{"compound": "amorphous HfO₂ surface bearing 6.7 OH groups per nm²", "system": "reaction HfCl4 → HfCl3* + Cl* at a full inhibitor layer of butanoic acid (bound by nPrCOOH + OH* → C4H7O2* + H2O; 5.0 per nm²), slab cell with a surface area of 1.19 nm²", "method": "r²SCAN+rVV10", "remark": "not checked against measurements; in the adsorbed product the ligand only bridges to the surface; one patch of a glass that a learned potential made; other bonds change too; the inhibitors move aside, over an unknown barrier", "reaction energy to the adsorbed products, relative to the separated reactants [eV]": -0.84}